Computed values

* BaLaMnFeO6 [P4/nmm]: DFT (r2SCAN) density ρ 6.72 g cm⁻³, E_compound − E_competing phases -1 meV/atom, cohesive energy of the solid 5.80 eV/atom
* cubic V3Mn [No. 223]: DFT (r2SCAN) density ρ 6.61 g cm⁻³, E_compound − E_competing phases 56 meV/atom, cohesive energy of the solid 4.37 eV/atom
* monoclinic Lu2Se3 [No. 12]: r²SCAN+rVV10 density ρ 8.02 g cm⁻³, cohesive energy of the solid 5.50 eV/atom
* orthorhombic ZnInSnN3 [No. 21]: DFT (r2SCAN) density ρ 6.66 g cm⁻³, E_compound − E_competing phases 20 meV/atom, cohesive energy of the solid 3.66 eV/atom
* orthorhombic Sc3Rh4Ge4 [No. 71]: DFT (r2SCAN) density ρ 7.68 g cm⁻³, E_compound − E_competing phases 57 meV/atom, cohesive energy of the solid 5.42 eV/atom, electronic density of states at the Fermi level N(EF) 0.48 per eV per atom
* hexagonal CeOs3B2 [No. 191]: DFT (PBE) density ρ 14.92 g cm⁻³, E_compound − E_competing phases 28 meV/atom, cohesive energy of the solid 7.38 eV/atom, electronic density of states at the Fermi level N(EF) 0.73 per eV per atom
* SrGe3Br5 [P-3m1]: r²SCAN+rVV10 density ρ 4.03 g cm⁻³, E_compound − E_competing phases 64 meV/atom, cohesive energy of the solid 3.42 eV/atom
* tetragonal GdCu2Ge2 [No. 139]: DFT (r2SCAN) density ρ 8.45 g cm⁻³, E_compound − E_competing phases -68 meV/atom, cohesive energy of the solid 4.46 eV/atom, electronic density of states at the Fermi level N(EF) 0.23 per eV per atom
* ZnRu2O6 [P42/mnm]: DFT (r2SCAN) density ρ 6.31 g cm⁻³, cohesive energy of the solid 4.65 eV/atom
* NaLuS2 [P-3m1]: DFT (r2SCAN) density ρ 4.95 g cm⁻³, E_compound − E_competing phases 46 meV/atom, cohesive energy of the solid 4.89 eV/atom
* Fe3Ge2Sb [P6/mmm]: DFT (r2SCAN) density ρ 7.69 g cm⁻³, E_compound − E_competing phases 64 meV/atom, cohesive energy of the solid 4.04 eV/atom, electronic density of states at the Fermi level N(EF) 0.16 per eV per atom
* cubic Te [No. 221]: DFT (PBE) density ρ 6.46 g cm⁻³, E_compound − E_competing phases 46 meV/atom, cohesive energy of the solid 2.37 eV/atom, electronic density of states at the Fermi level N(EF) 0.59 per eV per atom; vs experiment: Te (P3121): cohesive energy 196.6 kJ/mol (sublimation enthalpy at 298 K); Te (hexagonal-rhombohedral, P3121): density 6.24 g/cm³ (293 K)
* monoclinic Ca2CoFeO6 [No. 14]: r²SCAN+U density ρ 4.55 g cm⁻³, electronic density of states at the Fermi level N(EF) 0.014 per eV per atom
* β-Sn: DFT (r2SCAN) density ρ 7.15 g cm⁻³, E_compound − E_competing phases 126 meV/atom, cohesive energy of the solid 3.13 eV/atom, electronic density of states at the Fermi level N(EF) 0.44 per eV per atom; vs experiment: density 7.304 g/cm³ (white, 293.15 K), cohesive energy 301.3 kJ/mol (0 K)
* tetragonal K4SiSe4 [No. 114]: DFT (r2SCAN) density ρ 2.81 g cm⁻³, cohesive energy of the solid 3.23 eV/atom
* orthorhombic BaSr3MnO5 [No. 59]: r²SCAN+U density ρ 5.23 g cm⁻³